Simulation summary

According to r2SCAN+rVV10, tetragonal In$_{2}$ZnGeN$_{4}$ (space group I$\bar{4}$2m) has a magnetic moment of 0.00 μ_B/atom.
At the r2SCAN level, monoclinic La$_{2}$B$_{8}$O$_{15}$ (space group P2/c) shows a modulus of elasticity in shear of 124 GPa and a Young's modulus E of 304 GPa.
According to a photodiode's simulation (drift-diffusion, with HSE06's gap and AMSET on r2SCAN's bands), monoclinic hafnium tungstate (space group C2/c) (wavelength: 193, thickness: 1200, diameter: 40, bias: 3, gap: HSE06, bands: semilocal) has a photodetector bandwidth of 1.70 GHz, a QE at 193 nm of 100 %, an efficiency-bandwidth product of 1.70 GHz and a J$_{sat}$ of 286.9 A/cm².
At the r2SCAN+rVV10 level, the (211) surface of tetragonal phosphonium bromide (space group P4/nmm) shows an E$_{surf}$ of 0.28 J m⁻².
According to r2SCAN+DMFT at 600 K with a fixed double counting, tetragonal Fe$_{11}$Ta$_{9}$Sb$_{10}$ (space group P$\bar{4}$m2) (double counting: fixed, bands: r2scan, kelvin: 600) has a change in resistivity ρ on lowering the assumed scattering rate from Γ to Γ/10 of 1 %, a thermoelectric power factor S²σ of the paramagnetic phase at 600 K from DMFT of 0.5 μW/(cm K²) and an electronic thermal conductivity κ$_{e}$ in the paramagnetic state at 600 K from DMFT of 0.6 W/mK.
At the r2SCAN+rVV10 level, Ba3Nb4O12 (space group Im-3m) shows a calculated band gap of 0.00 eV.
According to r2SCAN+D4, trigonal PtTe$_{5}$ (space group P$\bar{3}$m1) has a cell volume per atom of 29.0 Å³ per atom.
At the r2SCAN+rVV10 level, monoclinic ZrMgLa$_{2}$S$_{6}$ (space group P2$_{1}$/c) shows a density of 4.31 g/cc, an energy relative to competing phases of 26 meV per atom and a cohesive energy of 5.65 eV per atom.
At the r2SCAN+rVV10 level, orthorhombic palladium dioxide (space group Pnnm) shows a calculated band gap of 0.46 eV.
According to r2SCAN, monoclinic WTi$_{5}$O$_{13}$ (space group C2) (gap: HSE06, wavelength: 589, thickness: 500) has a calculated Kane energy E$_{P}$ of the lowest direct interband transition of 0.00 eV.
According to r2SCAN, rhombohedral Mg$_{5}$Sn$_{3}$C$_{2}$N$_{10}$ (space group R$\bar{3}$m) has an enthalpy of formation of -0.56 eV per atom.
According to r2SCAN+rVV10, monoclinic InAsTe$_{3}$ (space group C2/m) has a bulk modulus B$_{0}$ of 28 GPa.
At the r2SCAN+U level, rhombohedral molybdenum sesquioxide (space group R$\bar{3}$c) (temperature: 300) (remark: without scattering by spins) shows a lattice thermal conductivity along the most conductive direction at 300 K (BTE, r2SCAN+U) of 41.09 W/mK, an average lattice thermal conductivity of the isotopically pure crystal at 300 K (BTE, r2SCAN+U) of 31.42 W/mK, an a-axis lattice thermal conductivity κ$_{lat}$ at 300 K (r2SCAN+U, phonon BTE) of 24.46 W/mK, a r2SCAN+U phonon thermal conductivity in the b direction at 300 K from the Boltzmann transport equation of 24.46 W/mK and a c-axis lattice thermal conductivity at 300 K from the Boltzmann transport equation with r2SCAN+U of 41.09 W/mK.
According to r2SCANh, La2MoO6 (space group I41/acd) has a static dielectric constant κ of 14.4.
According to HSE06, orthorhombic AuNaKSb (space group Pmmn) has a calculated lowest direct bandgap of 1.10 eV and a calculated E$_{gap}$ with SO coupling of 0.99 eV.
At the r2SCAN+rVV10 level, rhombohedral MgLi$_{2}$Se$_{2}$ (space group R3m) shows a density of 3.32 g/cc, an energy relative to competing phases of 47 meV per atom and a cohesive energy of 3.49 eV per atom.
According to r2SCAN, the (111) surface of tetragonal Pb$_{2}$Nd$_{2}$Ca$_{4}$CO (space group P4/mmm) has an E$_{surf}$ of 1.02 J m⁻².
According to r2SCAN, orthorhombic Al$_{3}$MgSiAs$_{5}$ (space group C222$_{1}$) has a magnetic moment of 0.00 μ_B/atom.
At the r2SCAN level, orthorhombic ZrHf$_{2}$N$_{4}$ (space group Cmcm) shows a r2SCAN electron-phonon coupling constant λ at a doping of 0.1 electrons per atom of 0.43, a r2SCAN logarithmically averaged phonon energy ħω_log with 0.1 added electrons per atom of 29.6 meV, a superconducting T$_{c}$ from an anisotropic r2SCAN calculation with 0.1 extra electrons/atom of 1.8 K and a T$_{c}$ at 0.1 e/atom electron doping (r2SCAN) of 1.8 K.
According to r2SCAN, tetragonal ReVFeSr$_{3}$O$_{9}$ (space group P4mm) (wavelength: 555, thickness: 200) has a smallest eigenvalue of the plasma frequency tensor of 0.07 eV, an E$_{p}$,mid/E$_{p}$,max of the three principal plasma energies of 1, a photon-energy span of the optically clear window above the lowest-lying plasmon mode of 0.01 eV, a power reflection coefficient at 555 nm of 10 %, a −ε′/ε″ (555 nm) of 0.00 and a perceptual lightness L* of 40.
At the r2SCAN level, the (111) surface of monoclinic AlCu$_{2}$AgGeS$_{5}$ (space group Cc) (remark: may be polar) shows an E$_{surf}$ of 0.52 J m⁻².
According to LDA, the (105) surface of tetragonal Zn$_{2}$Pd$_{5}$ (space group I4/mmm) has an E$_{surf}$ of 1.90 J m⁻².
At the r2SCAN level, Sc5Si2S3 (space group Cmmm) shows an enthalpy of formation of -1.62 eV per atom.
At the r2SCAN level, triclinic gallium vanadate (space group P$\bar{1}$) shows a modulus of elasticity in shear of 83 GPa and a Young's modulus E of 213 GPa.
According to r2SCAN, tetragonal AlZn$_{5}$Cu$_{4}$ (space group P4/m) has an rms group velocity of electrons at the Fermi energy of 13.19 10⁵ m/s, a Drude plasma frequency for E ∥ a of 8.31 eV, a plasma frequency for light polarized along b of 8.31 eV and a plasma energy along the c direction of 7.76 eV.
At the r2SCAN level, orthorhombic NbSc$_{2}$B$_{5}$ (space group Pmma) shows a cell volume per atom of 10.3 Å³ per atom.
According to r2SCAN+rVV10, tetragonal Ba$_{8}$NaSb$_{7}$O$_{24}$ (space group I$\bar{4}$m2) has an energy relative to competing phases of 20 meV per atom.
According to AMSET (on r2SCAN's bands), Pd2P3S (space group C2/c) (wavelength: 630, thickness: 600, diameter: 10, bias: 0.5, gap: HSE06, bands: semilocal) has an electron drift mobility in the photodiode of 299.1 cm²/Vs and a μ$_{p}$ in the photodiode of 62.2 cm²/Vs.
At the r2SCAN level, hexagonal Sc$_{2}$B$_{2}$Se (space group P$\bar{6}$m2) shows a density of 4.62 g/cc, an energy relative to competing phases of 137 meV per atom, a cohesive energy of 5.74 eV per atom and a DOS at the Fermi level of 0.39 per eV per atom.
According to r2SCAN+rVV10, tetragonal Ga$_{2}$Mg$_{3}$Te$_{4}$ (space group I4$_{1}$/amd) has a bulk modulus B$_{0}$ of 41 GPa.
At the r2SCAN level, rhombohedral Y$_{2}$La$_{2}$O$_{5}$ (space group R$\bar{3}$m) shows a smallest eigenvalue of the plasma frequency tensor of 0.34 eV, an E$_{p}$,mid/E$_{p}$,max of the three principal plasma energies of 1, a solar absorptance of a flat surface of 55 %, a visible light transmission (VLT) at 10 nm film thickness of 69 %, a −ε′/ε″ (633 nm) of 0.30 and a power reflection coefficient at 633 nm of 51 %.
According to Boltzmann equation in PET-MAD, on a structure that the potential relaxed and DFT didn't, monoclinic barium orthotitanate (space group P2$_{1}$/c) (temperature: 300) has a wave-like tunneling fraction of κ$_{L}$ at 300 K from the Boltzmann transport equation with a machine learning potential of 32.67 %, a fraction of the scattering of heat-carrying phonons arising from four-phonon (4ph) processes at 300 K in a Boltzmann transport calculation with a machine learning interatomic potential (MLIP) of 12.3 %, a phonon mean-free-path at a normalised accumulated thermal conductivity of 0.5 at 300 K (Peierls–Boltzmann equation, ML interatomic potential) of 8.4 nm, an aa component of the lattice thermal conductivity tensor at 300 K (phonon Boltzmann equation, ML interatomic potential) of 1.09 W/mK, a b-axis lattice thermal conductivity at 300 K (machine-learned interatomic potential, phonon BTE) of 1.43 W/mK and a c-axis lattice thermal conductivity at 300 K from the Boltzmann transport equation with a machine-learned potential of 1.07 W/mK.